DFT results

single F-for-O substitution in an amorphous InGaZnO4 model obtained by cooling at 270 K ps⁻¹, fourfold-coordinated O site, originally 1.90 Å from Ga, 1.98 and 2.05 Å from two Zn, 2.19 Å from In by HISS (remark: a learned potential made the glass; not checked against measurements; one site in one model; includes a lasting rearrangement of the glass) → charge-state transition level (-1/+1) under the CBM -0.44 eV